Calculated properties

With r2SCAN+rVV10, we obtain for Ba3CeCrS6 [R-3c] a mean Bader charge (Ba) of 1.48 e, a mean Bader charge (Ce) of 1.82 e, a mean Bader charge (Cr) of 1.40 e and a mean Bader charge (S) of -1.28 e.

Calculations on Y2CoNi3P4 [P-4m2] with r²SCAN yield a mean Bader charge (Y) of 1.76 e, a mean Bader charge (Co) of 0.05 e, a mean Bader charge (Ni) of -0.15 e and a mean Bader charge (P) of -0.78 e.